| Formula | Space group | Case | Functional | Remark | Result |
|---|---|---|---|---|---|
| H/C54-TiSi<sub>2</sub>(111) adlayer system with atomic H on the Si termination | - | slab cell with a surface area of 1.36 nm² | rev-vdW-DF2 | the surface itself rearranges | work function at an adsorbate density of 13.2 nm⁻² 4.65 eV; mean net charge per adsorbate from Bader analysis, coverage 13.2 per nm² -0.64 e; work function at an adsorbate density of 13.9 nm⁻² 4.65 eV; mean net charge per adsorbate from Bader analysis, coverage 13.9 per nm² -0.63 e; work function at an adsorbate density of 17.6 nm⁻² 4.68 eV; mean net charge per adsorbate from Bader analysis, coverage 17.6 per nm² -0.61 e |
| Heusler Au<sub>2</sub>ZrIn | Fm-3m, cubic | structure optimized with r2SCAN | HSE06 + Boltzmann transport with a constant mean free path | the same calculation in r2SCAN missed its lab check | Hall carrier concentration n<sub>H</sub> at 295 K (from the magnitude of the mean R<sub>H</sub>) 1.46 ×10²² cm⁻³; μ<sub>H</sub>/λ at 295 K (mean free path λ in nm) 2.95 cm²/Vs |
| GeCl⁺ formation from gas-phase GeOCl (e⁻ + GeOCl → GeCl⁺ + O + 2e⁻) | - | - | CCSD(T)//ωB97X-D3(BJ) | not checked against measurements | reaction threshold energy from thermochemistry at 0 K 11.44 eV |
| In-Ga-Zn oxide (amorphous, 4:1:1 metal atomic ratio) | - | O atom (bonded to 3 In at 2.01 to 2.14 Å), pristine, quenched model 3 | HSE06 on r2SCAN geometries | such values missed their lab check; a learned potential made the glass | ¹⁷O C_Q 5.75 MHz |
| monolayer BN on a polar monolayer of α-In2Se3-type Ga2Se3 | - | √7×√7 on √3×√3 cells, rotated by 11°, the polar layer strained to fit, the polar layer's dipole towards BN, which lies on its fourfold side | optB86b-vdW | not checked against measurements | binding energy between the layers 18.01 meV Å⁻²; vertical distance between the nearest atomic planes of adjacent layers 3.460 Å; electrostatic potential step ΔV (upper minus lower vacuum) 1.249 V |
| amorphous In-Ga-Zn oxide (In:Ga:Zn = 3:1:2) | - | In atom (bonded to 6 O at 2.14 to 2.31 Å), defect-free, quenched sample 1 | HSE06 on r2SCAN geometries | such values missed their lab check, which had only other elements; a learned potential made the glass | ¹¹⁵In nuclear quadrupole coupling constant (C_Q) 148 MHz |
| gas-phase reaction ZnMe(CH2SiMe3) → ZnMe + CH2SiMe3 | - | - | ωB97M(2)//PBE0-D3(BJ) | the same calculation in ωB97M-V missed its lab check | bond dissociation energy at 298 K (as an enthalpy) 320.4 kJ/mol |
| reaction Rh(acac)(cod)* → Rh(cyclo[CCH2CH2CHCHCH2CH2CH])(acac)* + H* on Rh(211) | - | acac: acetylacetonate, cod: 1,5-cyclooctadiene | RPBE//rev-vdW-DF2 | this method puts whole depositions too far uphill | reaction energy with each species adsorbed separately -0.55 eV |
| cyclo[C(CH3)(SiI2)CHCHCHCH] adsorbed on Sc/Si-terminated ScSi(010) (axes c < a < b) | - | - | r2SCAN+rVV10//rev-vdW-DF2 | the same calculation in rev-vdW-DF2 missed its lab check; a pose with a barely broken bond is lower; some starts fell apart, so it may be short-lived | formation energy (gas-phase reference states: CH<sub>4</sub>, SiH<sub>4</sub>, HI, H<sub>2</sub>) 3.84 eV |
| Ti solute at the Σ9(221)[1-10] STGB in fcc Cu | - | 1 solute atom per 0.77 nm² | PBEsol | the same calculation in r2SCAN missed its lab check | E<sub>seg</sub> at the most favorable segregation site, relative to a substitutional site in bulk Cu (negative if bound) -0.24 eV |
| regular O site near the interface between amorphous InGaZnO<sub>4</sub> and amorphous Al<sub>2</sub>O<sub>3</sub> on top of it | - | 3.8 Å into the amorphous InGaZnO4 from interface 1, total charge +1, reaction: O-H → H on another O, sought towards the channel's middle | HSE06 + transition-state theory with a kT/h prefactor | one path at one site in one model; not checked against measurements | log10 k<sub>r</sub> (s⁻¹, ZPE-corrected, T = 125 °C) -0.5; log10 k<sub>r</sub> (s⁻¹, ZPE-corrected, T = 400 °C) 5.2 |
| pristine tungsten (100) surface | - | one impact of a neutral 8 eV He atom, incident along the normal, on a line that passes 0.53 Å from W at the top and 1.73 Å from W 1.5 Å below the top, slab at 0 K, at the moment of the greatest force on the projectile | RPBE on r2SCAN geometries | not checked against measurements; one trajectory, not a mean | E<sub>pot</sub> relative to the resting slab plus the isolated projectile 7.22 eV |